Calculated properties

crystal & symmetry & case & theory & remark & result \\
\hline
w-aluminum nitride & - & defect pair of a N vacancy and the H interstitial (V$_{N}$–H$_{i}$), charge +2, atom: N with 5 Al at 1.92 to 2.32 Å, 4.8 Å from the defect & r²SCAN ΔSCF & such values missed their lab check; the H fills the vacancy & core-level N 1s binding-energy shift (relative to the perfect crystal) 1.30 eV; initial-state part of the N 1s shift (relative to the perfect crystal) 1.45 eV; final-state (screening) part of the N 1s shift (relative to the perfect crystal) -0.15 eV \\
bare NiSi(010), in the setting Pnma, whose b is the shortest axis & - & N atom (bonded to 2 C and Si; one of 2 alike) of intact adsorbed SiH(NMe2)3, coverage 0.89 per nm² & PBEsol ΔSCF on r²SCAN+rVV10 geometries & not checked against measurements; the thin slab distorts; the surface is metastable, as it has a lower form; at best metastable, as a reacted form is lower; the hole is probably overscreened in this small cell & core-level N 1s binding-energy shift (relative to N bonded to 2 C and Si in gaseous SiH(NMe2)3, after adding the adsorbate-free surface's work function) -0.23 eV \\
β-gallia & C2/m, No. 12 & defect pair of substitutional C on the O site and substitutional N on the O site (CO–NO), charge -1, on the O site with 3 Ga at 1.84 to 1.94 Å, atom: N with 1 C at 1.56 Å and 3 Ga at 1.92 to 2.00 Å, part of the defect & r²SCAN ΔSCF & such values missed their lab check & core-level N 1s binding-energy shift (relative to N on O's site at charge -1) 1.78 eV; initial-state part of the N 1s shift (relative to N on O's site at charge -1) 1.78 eV; final-state (screening) part of the N 1s shift (relative to N on O's site at charge -1) 0.00 eV \\
clean Ru(0001) & - & N atom (in C8H24N4Ta; bonded to 2 C and Ta) of the adsorbed product of the step Ta(NMe2)5 → Ta(NMe2)4* + NMe2*, adsorbate coverage of 0.99 per nm² & PBEsol ΔSCF on r²SCAN+rVV10 geometries & not checked against measurements; the product may have lower forms; the hole is probably overscreened in this small cell; a charge-transfer final state, so the main line may lie higher & core-level N 1s binding-energy shift (relative to N bonded to 2 C and Ta in gaseous Ta(NMe2)5, the mean over its unlike such atoms, after adding the adsorbate-free surface's work function) 0.50 eV \\
pristine NiAl(110) & - & N atom (in C6H18N3Si; bonded to 2 C and Si, and to Al of the surface; one of 2 alike) of reacted SiH(NMe2)3 (split into C6H18N3Si (on Al and Ni) and H (on Ni)), adsorbate coverage of 1.08 per nm² & PBEsol ΔSCF on r²SCAN+rVV10 geometries & not checked against measurements; other products may be lower; the hole is probably overscreened in this small cell & core-level N 1s binding-energy shift (relative to N bonded to 2 C and Si in gaseous SiH(NMe2)3, after adding the adsorbate-free surface's work function) 0.33 eV \\
bare β-Si3N4(0001) & - & N atom (in C2H6N; bonded to 2 C, and to Si of the surface) of the adsorbed product of the step SiMe3(NMe2) → SiMe3* + NMe2*, coverage 0.67 per nm² & r²SCAN ΔSCF on r²SCAN+rVV10 geometries & not checked against measurements; the surface is metastable, as it has a lower form; the product may have lower forms & core-level N 1s binding-energy shift (relative to N bonded to 2 C and Si in gaseous SiMe3(NMe2)) 0.05 eV; initial-state part of the N 1s shift (relative to N bonded to 2 C and Si in gaseous SiMe3(NMe2)) 1.31 eV; final-state (screening) part of the N 1s shift (relative to N bonded to 2 C and Si in gaseous SiMe3(NMe2)) -1.26 eV \\
clean Ir(111) & - & N atom (bonded to H, C and N) of intact adsorbed benzotriazole, adsorbate coverage of 0.98 per nm² & RPBE ΔSCF on r²SCAN+rVV10 geometries & not checked against measurements & core-level N 1s binding-energy shift (relative to N bonded to H, C and N in gaseous benzotriazole, after adding the adsorbate-free surface's work function) -1.87 eV \\
amorphous SiO2 with 4.1 OH per nm² & - & N atom (in C7H11HfN; bonded to 2 C and Hf; accepting an H bond from O) of the adsorbed product of the step O-H* + O-Hf(C5H5)(NMe2)2* → (O)2Hf(C5H5)(NMe2)* + HNMe2 (earlier: HfCp(NMe2)3 binds at O-H and loses NMe2 as HNMe2), coverage 0.69 per nm² & PBEsol ΔSCF on r²SCAN+rVV10 geometries & not checked against measurements; one small patch, and a learned potential made the glass; the surface is metastable, as it has a lower form; the product may have lower forms & core-level N 1s binding-energy shift (relative to N bonded to 2 C and Hf in gaseous HfCp(NMe2)3) 0.85 eV \\
clean Mo(110) & - & N atom (bonded to 2 N, and to Mo of the surface) of intact adsorbed benzotriazole, adsorbate coverage of 0.89 per nm² & PBEsol ΔSCF on r²SCAN+rVV10 geometries & not checked against measurements & core-level N 1s binding-energy shift (relative to N bonded to 2 N in gaseous benzotriazole, after adding the adsorbate-free surface's work function) -2.19 eV \\
clean Cu(111) & - & N atom (bonded to 2 H and C, and to Cu of the surface; one of 2 alike) of intact adsorbed ethylenediamine, adsorbate coverage of 1.14 per nm² & r²SCAN ΔSCF on r²SCAN+rVV10 geometries & not checked against measurements & core-level N 1s binding-energy shift (relative to N bonded to 2 H and C in gaseous ethylenediamine, 1.47 Å from its heavy neighbour, after adding the adsorbate-free surface's work function) -0.17 eV; initial-state part of the N 1s shift (relative to N bonded to 2 H and C in gaseous ethylenediamine, 1.47 Å from its heavy neighbour, after adding the adsorbate-free surface's work function) 2.84 eV; final-state (screening) part of the N 1s shift (relative to N bonded to 2 H and C in gaseous ethylenediamine, 1.47 Å from its heavy neighbour, after adding the adsorbate-free surface's work function) -3.01 eV \\
BN (boron nitride) & F$\bar{4}$3m, No. 216 & defect pair of substitutional O on the N site and the H interstitial (O$_{N}$–H$_{i}$), charge 0, atom: N with 4 B at 1.53 to 1.59 Å, 1.9 Å from the defect & r²SCAN ΔSCF & such values missed their lab check & core-level N 1s binding-energy shift (relative to the perfect crystal) -0.20 eV; initial-state part of the N 1s shift (relative to the perfect crystal) -0.18 eV; final-state (screening) part of the N 1s shift (relative to the perfect crystal) -0.02 eV \\
zinc-blende gallium(III) arsenide & - & defect pair of substitutional N on the As site and the H interstitial (N$_{As}$–H$_{i}$), charge +1, atom: N with 1 H at 1.03 Å and 3 Ga at 2.07 Å, part of the defect & PBEsol ΔSCF on r²SCAN geometries & such values missed their lab check; one k-point can split like atoms by about 0.3 eV; less sure, as charge may have moved towards the hole & core-level N 1s binding-energy shift (relative to N on As's site at charge 0) 0.70 eV \\